Calculated properties

Compound  Space group  Case  Method  Remark  Result
Na₂PS₃  C2/m  neutral native P interstitial (Pᵢ), 36-atom cell  GGA-PBEsol  -  net spin magnetization integrated over the cell 1 μB; largest local magnetic moment (spin contribution) 0.283 μB
β-silicon nitride  -  neutral Li at an interstitial site (Liᵢ), 28-atom cell  r2SCAN0  doubtful  net spin magnetization integrated over the cell 0.500 μB; largest local magnetic moment (spin contribution) 0.013 μB
silica (SiO₂)  I4̄m2  substitutional Bi on the Si site (BiSi) (site 2 of 2), 10% Bi  GGA-PBEsol  -  net spin magnetization integrated over the cell 1 μB; largest local magnetic moment (spin contribution) 0.182 μB
RbCeOSe  Pmm2  As substituting for Se, under +1.2% of biaxial strain in the (001) plane (on the ordered crystal's own axes), 25% As  GGA-PBEsol  -  net spin magnetization integrated over the cell 2.998 μB; largest local magnetic moment (spin contribution) 0.685 μB
Zn₂Mg₂S₃Se  P3m1  substitutional P on the Se site (PSe), 1 in 4  GGA-PBEsol  doubtful: the moment doesn't fit the electron count, so bands are partly filled on this k-mesh  net spin magnetization integrated over the cell 0.556 μB; largest local magnetic moment (spin contribution) 0.119 μB
Pd₂KO₃  R3̄m  neutral K vacancy (VK), 24-atom cell  GGA-PBE  doubtful: the moment doesn't fit the electron count, so bands are partly filled on this k-mesh  net spin magnetization integrated over the cell 0.500 μB; largest local magnetic moment (spin contribution) 0.070 μB
Al₃Co₃NbTi  R3̄m  substitutional Mn on the Co site (MnCo), 1 in 12  vdW-DF-C09  doubtful  net spin magnetization integrated over the cell 1.627 μB
CaBaF₂Cl₂  P4mm  substitutional S on the F site (SF), 1 in 8  LDA  -  net spin magnetization integrated over the cell 1 μB; largest local magnetic moment (spin contribution) 0.449 μB
GeSi₅N₈  Pm  neutral N vacancy (VN) (site 5 of 8), 28-atom cell  GGA-PBE  doubtful  net spin magnetization integrated over the cell 0.467 μB; largest local magnetic moment (spin contribution) 0.099 μB
CuPt-ordered InAlP2  R3m  neutral P vacancy (next to 3 Al and 1 In), 28-atom cell  BLYP  -  net spin magnetization integrated over the cell 1 μB; largest local magnetic moment (spin contribution) 0.151 μB
3C-silicon carbide  -  substitutional Al on the Si site (AlSi), 1 in 27  LDA  doubtful: the moment doesn't fit the electron count, so bands are partly filled on this k-mesh  net spin magnetization integrated over the cell 0.721 μB; largest local magnetic moment (spin contribution) 0.035 μB
HfSiN₂O  P2₁  substitutional In on the Si site (InSi), 1 in 6  GGA-PBE  doubtful: the moment doesn't fit the electron count, so bands are partly filled on this k-mesh  net spin magnetization integrated over the cell 0.817 μB; largest local magnetic moment (spin contribution) 0.114 μB